## octalithium stannate (Li8SnO6) (R-3), substitutional Pb on the Li site (Pb_Li) (3-fold site), 12.5% Pb-doped
r²SCANh results
calculated largest eigenvalue gap in the neighborhood of the Fermi level: 1.140 eV
calculated ε(lowest unoccupied) − ε(highest occupied): 0.743 eV
total spin magnetic moment of the cell: 0.990 Bohr magnetons
largest local spin magnetic moment μ_spin: 0.323 Bohr magnetons